DFT results

At the r²SCAN+rVV10 on rescaled r²SCAN geometries level, Ar migration by the interstitial mechanism in TiSi2 in Cmcm (on the way Ar takes a site of Si and pushes that atom out) (remark: not checked against measurements; the lowest interstitial has a host atom off its site, which may take a high barrier to reach; the small cell strains the interstitial, raising its energy; the small cell strains the saddle, raising its energy; one hop wasn't confirmed by a DFT saddle, so a barrier may be higher; a lower path may have been missed; reaching this path from the most stable site may cost more) shows a [001] migration barrier ΔE<sub>mig</sub> without zero-point vibrational energy (ZPVE) of 0.93 eV and a diffusion barrier along [001] with r2SCAN zero-point correction of 0.91 eV.

According to DFT-r2SCAN, migration of the carbon interstitial in tetragonal Ta<sub>4</sub>N<sub>5</sub> in #87 (via a kick-out step in which C replaces a lattice N atom) (remark: not checked against measurements) has a [001] migration barrier ΔE<sub>mig</sub> without zero-point vibrational energy (ZPVE) of 3.08 eV and an E<sub>m</sub> along [001] (with ZPE) of 3.03 eV.